r²SCAN predicts that WNiPt in No. 59 has a crystallographic density D$_x$ of 17.57 g/cm3, a cohesive energy of 6.27 eV per atom and a DOS at the Fermi level of 0.54 per eV per atom. r²SCAN gives HfZr7Si10Se2 in Amm2 a crystallographic density D$_x$ of 5.92 g/cm3, an E$_{hull}$ (compound itself excluded from the hull) of 11 meV/atom, a cohesive energy of 5.82 eV per atom and a DOS at the Fermi level of 0.28 per eV per atom. r²SCAN predicts that Si$_2$BAs in No. 122 has a crystallographic density D$_x$ of 3.63 g/cm3, an E$_{hull}$ (compound itself excluded from the hull) of 20 meV/atom and a cohesive energy of 4.69 eV per atom. r²SCAN gives Cu3RuO6 in R-3 a crystallographic density D$_x$ of 6.40 g/cm3, an E$_{hull}$ (compound itself excluded from the hull) of 79 meV/atom, a cohesive energy of 4.26 eV per atom and a DOS at the Fermi level of 0.29 per eV per atom. r²SCAN gives CdZnSn$_2$O$_6$ in No. 148 a crystallographic density D$_x$ of 6.95 g/cm3, an E$_{hull}$ (compound itself excluded from the hull) of 34 meV/atom and a cohesive energy of 4.29 eV per atom. r²SCAN predicts that CsZr$_4$In$_2$Ga$_2$ in No. 65 has a crystallographic density D$_x$ of 6.24 g/cm3, a cohesive energy of 4.16 eV per atom and a DOS at the Fermi level of 0.548 per eV per atom. r²SCAN gives hcp rhenium (no spin) a crystallographic density D$_x$ of 21.06 g/cm3, a cohesive energy of 7.39 eV per atom and a DOS at the Fermi level of 0.709 per eV per atom. Experimentally, Re (hcp, P63/mmc) has a cohesive energy of 8.11 eV per atom (heat of sublimation). Experimentally, Re (hex, P63/mmc) has a density of 21 g/cm³. r²SCAN gives CaNi$_2$In$_2$ in No. 12 a crystallographic density D$_x$ of 6.41 g/cm3, an E$_{hull}$ (compound itself excluded from the hull) of 65 meV/atom, a cohesive energy of 3.52 eV per atom and a DOS at the Fermi level of 0.59 per eV per atom. r2SCAN+rVV10 gives SrSc2Te4 in Pnma a crystallographic density D$_x$ of 5.32 g/cm3, an E$_{hull}$ (compound itself excluded from the hull) of -7 meV/atom and a cohesive energy of 4.53 eV per atom. r2SCAN+rVV10 gives Sc3Zr4Ge6Te in Pmmn a crystallographic density D$_x$ of 6.43 g/cm3, an E$_{hull}$ (compound itself excluded from the hull) of 36 meV/atom, a cohesive energy of 5.49 eV per atom and a DOS at the Fermi level of 0.42 per eV per atom. GGA-PBEsol predicts that Sc$_4$Ti$_4$WRu$_6$Ir in No. 225 has a crystallographic density D$_x$ of 9.24 g/cm3, an E$_{hull}$ (compound itself excluded from the hull) of 126 meV/atom and a DOS at the Fermi level of 0.74 per eV per atom. r²SCAN predicts that YIn$_2$O$_2$ in No. 164 has a crystallographic density D$_x$ of 5.79 g/cm3, a cohesive energy of 5.06 eV per atom and a DOS at the Fermi level of 0.17 per eV per atom. r2SCAN+rVV10 gives K2Sc9Te10 in P-3m1 a crystallographic density D$_x$ of 4.92 g/cm3, an E$_{hull}$ (compound itself excluded from the hull) of 47 meV/atom, a cohesive energy of 4.39 eV per atom and a DOS at the Fermi level of 0.59 per eV per atom. r²SCAN predicts that Rh$_3$Nb$_4$O$_{14}$ in No. 136 has a crystallographic density D$_x$ of 6.33 g/cm3, an E$_{hull}$ (compound itself excluded from the hull) of 43 meV/atom, a cohesive energy of 6.08 eV per atom and a DOS at the Fermi level of 0.07 per eV per atom. r2SCAN+rVV10 gives Na$_3$HI$_2$ in No. 63 (no spin) a crystallographic density D$_x$ of 3.18 g/cm3 and a cohesive energy of 2.48 eV per atom. r2SCAN+rVV10 predicts that Al$_4$O in No. 156 has a crystallographic density D$_x$ of 3.01 g/cm3, a cohesive energy of 4.56 eV per atom and a DOS at the Fermi level of 0.237 per eV per atom. r²SCAN gives Y$_3$BiN$_2$ in No. 139 a crystallographic density D$_x$ of 6.78 g/cm3, an E$_{hull}$ (compound itself excluded from the hull) of 108 meV/atom, a cohesive energy of 5.61 eV per atom and a DOS at the Fermi level of 0.05 per eV per atom. r²SCAN predicts that Y$_7$Th$_2$C$_3$N$_3$F$_6$ in No. 156 has a crystallographic density D$_x$ of 6.63 g/cm3, an E$_{hull}$ (compound itself excluded from the hull) of 31 meV/atom, a cohesive energy of 6.38 eV per atom and a DOS at the Fermi level of 0.15 per eV per atom. r²SCAN predicts that disodium metasilicate in No. 36 has a crystallographic density D$_x$ of 2.65 g/cm3 and a cohesive energy of 5.11 eV per atom. In the lab, it shows a density of 2.61 g/cm³ (orthorhombic, 293 K). r²SCAN gives Cu$_2$Ga$_2$SF$_6$ in No. 227 a crystallographic density D$_x$ of 5.00 g/cm3 and a cohesive energy of 3.96 eV per atom. r²SCAN gives orthorhombic tungsten(IV) oxide in No. 62 a crystallographic density D$_x$ of 11.00 g/cm3, an E$_{hull}$ (compound itself excluded from the hull) of -5 meV/atom and a cohesive energy of 6.65 eV per atom. Experimentally, WO2 (P21/c) has a density of 11 g/cm³ and a cohesive energy of 6.71 eV per atom (heats of formation). r²SCAN predicts that Ti$_2$B$_2$O$_7$ in No. 15 has a crystallographic density D$_x$ of 3.95 g/cm3, an E$_{hull}$ (compound itself excluded from the hull) of 83 meV/atom and a cohesive energy of 6.67 eV per atom. r2SCAN+rVV10 predicts that K$_4$NaCuO$_3$ in No. 71 has a crystallographic density D$_x$ of 2.72 g/cm3, an E$_{hull}$ (compound itself excluded from the hull) of 49 meV/atom and a cohesive energy of 3.14 eV per atom. r²SCAN gives TaPd2Pt in I4/mmm a crystallographic density D$_x$ of 15.94 g/cm3, an E$_{hull}$ (compound itself excluded from the hull) of 26 meV/atom, a cohesive energy of 6.05 eV per atom and a DOS at the Fermi level of 0.37 per eV per atom. r²SCAN gives CaBAsO$_5$ in No. 144 a crystallographic density D$_x$ of 3.72 g/cm3, an E$_{hull}$ (compound itself excluded from the hull) of 6 meV/atom and a cohesive energy of 5.54 eV per atom. In experiments on CaBAsO5 (hexagonal), the density is 3.7 g/cm³. r²SCAN predicts that RhBi$_4$ in No. 229 has a crystallographic density D$_x$ of 10.50 g/cm3, an E$_{hull}$ (compound itself excluded from the hull) of 318 meV/atom, a cohesive energy of 2.74 eV per atom and a DOS at the Fermi level of 0.69 per eV per atom. Measurements on RhBi4 (α, Ia-3d) find a density of 11.24 g/cm³ (pycnometric). r2SCAN+rVV10 gives Be3AlPON4 in P21 a crystallographic density D$_x$ of 3.23 g/cm3, an E$_{hull}$ (compound itself excluded from the hull) of 4 meV/atom and a cohesive energy of 5.77 eV per atom. r²SCAN gives scheelite-type lanthanum orthoarsenate a crystallographic density D$_x$ of 5.77 g/cm3, an E$_{hull}$ (compound itself excluded from the hull) of 8 meV/atom and a cohesive energy of 5.63 eV per atom. r²SCAN gives monocalcium silicate in No. 15 a crystallographic density D$_x$ of 3.09 g/cm3, an E$_{hull}$ (compound itself excluded from the hull) of 41 meV/atom and a cohesive energy of 6.29 eV per atom. Measurements on CaSiO3 (wollastonite, P-1) find a density of 2.9 g/cm³ (specific gravity). r²SCAN gives Cs11La13N2Se3S20 in Pm a crystallographic density D$_x$ of 4.45 g/cm3, an E$_{hull}$ (compound itself excluded from the hull) of 35 meV/atom and a cohesive energy of 4.84 eV per atom. r2SCAN+rVV10 predicts that Ag$_2$Cd$_3$Al in No. 194 has a crystallographic density D$_x$ of 8.72 g/cm3, an E$_{hull}$ (compound itself excluded from the hull) of 49 meV/atom, a cohesive energy of 2.36 eV per atom and a DOS at the Fermi level of 0.24 per eV per atom. r²SCAN gives NiPdAl$_3$ in No. 156 a crystallographic density D$_x$ of 5.55 g/cm3, an E$_{hull}$ (compound itself excluded from the hull) of 21 meV/atom, a cohesive energy of 4.61 eV per atom and a DOS at the Fermi level of 0.23 per eV per atom.